First-principles data

At the LAK on r2SCAN geometries level, SiGe (space group F-43m) doped with 3.7×10²⁰ cm⁻³ Al occupying 1.56% of the Si sublattice (chemically ordered alloy, periodic neutral impurities, r2SCAN lattice of the undoped host, spin-orbit coupling neglected) (remark: not checked against measurements) shows a Fermi level position below the valence band maximum of 0.180 eV and a distance of the Fermi level below the bottom of the conduction band of 1.250 eV.
At the LAK on r2SCAN geometries level, GaAs (space group F-43m) doped with 8.1×10²⁰ cm⁻³ Ge occupying 3.7% of the As sublattice (periodic neutral impurities, r2SCAN lattice of the undoped host, spin-orbit coupling neglected) (remark: not checked against measurements) shows a valence band maximum relative to the Fermi level in the undoped crystal with the same hole density and a uniform neutralising background of 0.246 eV.
At the r2SCAN meta-GGA level, Ge (Fd-3m) with In on 1.56% of the Ge sites (6.8×10²⁰ cm⁻³) (periodic array of neutral dopants, at the undoped r2SCAN lattice, no spin-orbit coupling, conduction band edge taken at L) (remark: not checked against measurements) shows a rigid-band EV − EF of the undoped host at the same hole density of 0.328 eV and a rigid-band density of states at the Fermi level of the undoped host at the same hole concentration of 3.4e+21 per eV per cm³.
At the LAK on r2SCAN geometries level, InP (F-43m) with Si on 3.12% of the P sites (6.1×10²⁰ cm⁻³) (periodic array of neutral dopants, at the undoped r2SCAN+rVV10 lattice, no spin-orbit coupling) (remark: not checked against measurements) shows a valence band maximum relative to the Fermi level in the undoped crystal with the same hole density and a uniform neutralising background of 0.165 eV.
According to TASK on r2SCAN+rVV10 geometries, niobium-doped 2H-MoSe2 (P63/mmc) at a doping level of 6.7×10²⁰ atoms/cm³ (4.17% Mo-site substitution) (bulk layered host at its undoped r2SCAN+rVV10 lattice constants, regularly spaced neutral dopants, without spin-orbit effects) (remark: not checked against measurements; the sampled k-points may miss some valleys) has a Fermi level position below the valence band maximum of 0.263 eV and a distance of the Fermi level below the bottom of the conduction band of 1.442 eV.
At the LAK on r2SCAN+rVV10 geometries level, 2H-MoS2 (P63/mmc) with V on 12.5% of the Mo sites (2.3×10²¹ cm⁻³) (bulk layered crystal, periodic array of neutral dopants, at the undoped r2SCAN+rVV10 lattice, no spin-orbit coupling) (remark: not checked against measurements) shows a valence band maximum relative to the Fermi level in the undoped crystal with the same hole density and a uniform neutralising background of 0.716 eV.
According to LAK on r2SCAN geometries, Ge (Fd-3m) with In on 1.85% of the Ge sites (8.1×10²⁰ cm⁻³) (periodic array of neutral dopants, at the undoped r2SCAN lattice, no spin-orbit coupling, conduction band edge taken at L) (remark: not checked against measurements) has a rigid-band EV − EF of the undoped host at the same hole density of 0.358 eV and a rigid-band density of states at the Fermi level of the undoped host at the same hole concentration of 3.8e+21 per eV per cm³.
At the HSE06 on r2SCAN geometries level, SiGe (space group F-43m) doped with 8.7×10²⁰ cm⁻³ In occupying 3.7% of the Si sublattice (chemically ordered alloy, periodic neutral impurities, r2SCAN lattice of the undoped host, spin-orbit coupling neglected) (remark: not checked against measurements) shows a valence band maximum relative to the Fermi level in the undoped crystal with the same hole density and a uniform neutralising background of 0.334 eV.
At the LAK on r2SCAN geometries level, SiGe (space group F-43m) doped with 8.7×10²⁰ cm⁻³ Ga occupying 3.7% of the Si sublattice (chemically ordered alloy, periodic neutral impurities, r2SCAN lattice of the undoped host, spin-orbit coupling neglected) (remark: not checked against measurements) shows a Fermi level position below the valence band maximum of 0.318 eV and a distance of the Fermi level below the bottom of the conduction band of 1.333 eV.
According to LAK on r2SCAN geometries, B-doped 3C-SiC (F-43m) with 6.25% of the C sites substituted (3.0×10²¹ cm⁻³) (periodic neutral impurities, r2SCAN lattice of the undoped host, spin-orbit coupling neglected) (remark: not checked against measurements) has a rigid-band EV − EF of the undoped host at the same hole density of 0.267 eV and a rigid-band density of states at the Fermi level of the undoped host at the same hole concentration of 1.6e+22 per eV per cm³.
According to r2SCAN meta-GGA, Si3Ge (P-4m2) with B on 1.56% of the Ge sites (1.9×10²⁰ cm⁻³) (ordered alloy, periodic array of neutral dopants, at the undoped r2SCAN lattice, no spin-orbit coupling) (remark: not checked against measurements) has a Fermi level position below the valence band maximum of 0.123 eV and a distance of the Fermi level below the bottom of the conduction band of 0.676 eV.
At the r2SCAN meta-GGA level, SiGe (F-43m) with Ga on 6.25% of the Ge sites (1.5×10²¹ cm⁻³) (ordered alloy, periodic array of neutral dopants, at the undoped r2SCAN lattice, no spin-orbit coupling) (remark: not checked against measurements) shows a valence band maximum relative to the Fermi level in the undoped crystal with the same hole density and a uniform neutralising background of 0.448 eV.
At the r2SCAN meta-GGA level, SiGe (space group F-43m) doped with 2.2×10²⁰ cm⁻³ B occupying 0.926% of the Si sublattice (chemically ordered alloy, periodic neutral impurities, r2SCAN lattice of the undoped host, spin-orbit coupling neglected) (remark: not checked against measurements) shows a rigid-band EV − EF of the undoped host at the same hole density of 0.137 eV and a rigid-band density of states at the Fermi level of the undoped host at the same hole concentration of 2.5e+21 per eV per cm³.
According to LAK on r2SCAN geometries, SiGe (space group F-43m) doped with 2.2×10²⁰ cm⁻³ Al occupying 0.926% of the Ge sublattice (chemically ordered alloy, periodic neutral impurities, r2SCAN lattice of the undoped host, spin-orbit coupling neglected) (remark: not checked against measurements) has a valence band maximum relative to the Fermi level in the undoped crystal with the same hole density and a uniform neutralising background of 0.134 eV.
At the LAK on r2SCAN geometries level, GaN (P63mc) with Zn on 2.08% of the Ga sites (9.2×10²⁰ cm⁻³) (periodic array of neutral dopants, at the undoped r2SCAN lattice, no spin-orbit coupling) (remark: not checked against measurements) shows a Fermi level position below the valence band maximum of 0.103 eV and a distance of the Fermi level below the bottom of the conduction band of 2.742 eV.
According to HSE06 on r2SCAN geometries, GaN (P63mc) with Be on 2.08% of the Ga sites (9.2×10²⁰ cm⁻³) (periodic array of neutral dopants, at the undoped r2SCAN lattice, no spin-orbit coupling) (remark: not checked against measurements) has a Fermi level position below the valence band maximum of 0.142 eV and a distance of the Fermi level below the bottom of the conduction band of 3.285 eV.
According to TASK on r2SCAN+rVV10 geometries, tantalum-doped 2H-WS2 (P63/mmc) at a doping level of 3.7×10²⁰ atoms/cm³ (2% W-site substitution) (bulk layered host at its undoped r2SCAN+rVV10 lattice constants, regularly spaced neutral dopants, without spin-orbit effects) (remark: not checked against measurements) has a valence band maximum relative to the Fermi level in the undoped crystal with the same hole density and a uniform neutralising background of 0.279 eV.
At the TASK on r2SCAN+rVV10 geometries level, 2H-WSe2 (P63/mmc) with As on 2.08% of the Se sites (6.7×10²⁰ cm⁻³) (bulk layered crystal, periodic array of neutral dopants, at the undoped r2SCAN+rVV10 lattice, no spin-orbit coupling) (remark: not checked against measurements; the sampled k-points may miss some valleys) shows a valence band maximum relative to the Fermi level in the undoped crystal with the same hole density and a uniform neutralising background of 0.300 eV.
At the LAK on r2SCAN geometries level, InP (space group F-43m) doped with 7.3×10²⁰ cm⁻³ Be occupying 3.7% of the In sublattice (neutral dopants in a periodic supercell, lattice constants fixed at the undoped r2SCAN+rVV10 values, without SOC) (remark: not checked against measurements) shows a rigid-band EV − EF of the undoped host at the same hole density of 0.185 eV and a rigid-band density of states at the Fermi level of the undoped host at the same hole concentration of 6e+21 per eV per cm³.
At the LAK on r2SCAN geometries level, Ga-doped Si3Ge (P-4m2, 1.5×10²¹ cm⁻³, 4.17% of Si sites substituted) (ordered alloy, periodic array of neutral dopants, site beside 2 Si and 2 Ge, at the undoped r2SCAN lattice, site symmetry mm2, no spin-orbit coupling) (remark: not checked against measurements; another form is close in energy, and other methods may prefer it) shows a rigid-band EV − EF of the undoped host at the same hole density of 0.422 eV and a rigid-band density of states at the Fermi level of the undoped host at the same hole concentration of 6e+21 per eV per cm³.
At the TASK on r2SCAN geometries level, GaAs (space group F-43m) doped with 8.1×10²⁰ cm⁻³ C occupying 3.7% of the As sublattice (periodic neutral impurities, r2SCAN lattice of the undoped host, spin-orbit coupling neglected) (remark: not checked against measurements) shows a Fermi level position below the valence band maximum of 0.248 eV and a distance of the Fermi level below the bottom of the conduction band of 1.485 eV.
At the LAK on r2SCAN geometries level, Ge (Fd-3m) with Al on 1.56% of the Ge sites (6.8×10²⁰ cm⁻³) (periodic array of neutral dopants, at the undoped r2SCAN lattice, no spin-orbit coupling, conduction band edge taken at L) (remark: not checked against measurements) shows a rigid-band EV − EF of the undoped host at the same hole density of 0.322 eV and a rigid-band density of states at the Fermi level of the undoped host at the same hole concentration of 3.5e+21 per eV per cm³.
According to LAK on r2SCAN+rVV10 geometries, 2H-WS2 (P63/mmc) doped on the W site to V/(V + W) = 12.5% (2.3×10²¹ cm⁻³) (bulk layered host at its undoped r2SCAN+rVV10 lattice constants, regularly spaced neutral dopants, without spin-orbit effects) (remark: not checked against measurements) has a valence band maximum relative to the Fermi level in the undoped crystal with the same hole density and a uniform neutralising background of 0.765 eV.
At the r2SCAN on r2SCAN+rVV10 geometries level, 2H-WS2 (P63/mmc) with Nb on 4.17% of the W sites (7.7×10²⁰ cm⁻³) (bulk layered crystal, periodic array of neutral dopants, at the undoped r2SCAN+rVV10 lattice, no spin-orbit coupling) (remark: not checked against measurements) shows a valence band maximum relative to the Fermi level in the undoped crystal with the same hole density and a uniform neutralising background of 0.423 eV.